First-principles data

HfTiPt9In in I4/mmm by r2SCAN+rVV10 → density of states within about 0.4 eV of the Fermi level 0.393 states/eV per atom